Calculated properties

Formula, Symmetry, System, Theory, min. optical phonon freq. at Γ (imag. as negative) [1/cm], Average high-frequency dielectric constant, Polarization-averaged long-wavelength refractive index, expt.
rutile TiO2, P42/mnm, biaxially strained by -1.2% in the (100) plane, PBEsol, 102.4, 7.887, 2.808, "unstrained TiO2 (rutile, P42/mnm): electronic permittivity 7.3 (square of refractive index), refractive index 2.903 (at 589 nm, higher of two principal indices)"